HSE06 run on V_O defect in the TiN(001)–m-ZrO2(010)–TiN(001) sandwich, 9.9 angstrom from the electrode's outer atomic plane at interface no. 2, inside monoclinic ZrO2, bonding partners 3 Zr, 9.2×10¹³ per square centimetre (remark: one site in one model; not checked against measurements) finished: defect formation energy at the electrode Fermi level, referenced to O2 molecules = 6.28 eV, oxygen scavenging energy of this site, with the O filling an existing N vacancy of the electrode (negative = favorable) = 2.30 eV, ΔE_seg of O from this site to the nearer interface (negative = favourable) = 0.96 eV
PBEsol on rescaled r2SCAN geometries run on Cu (copper) (Fm-3m), freestanding (100) thin film (t = 1.43 nm), number of atomic layers: 8, T: 300 K, transport axis: [011] (remark: not checked against measurements) finished: ballistic Landauer conductance per unit width at μ − EF = -0.2 eV = 20.3 G₀/nm, ballistic Landauer conductance per unit width at μ − EF = -0.1 eV = 20.6 G₀/nm, ballistic Landauer conductance per unit width at μ − EF = +0.1 eV = 21.3 G₀/nm, ballistic Landauer conductance per unit width at μ − EF = +0.2 eV = 21.7 G₀/nm